HSE06 run on In2O3 (indium oxide) [P63/mmc], under 4 GPa finished: change in volume = -2.272 %
r2SCAN run on InAl3N4 [P3m1], at 16 GPa finished: change in volume = -7.096 %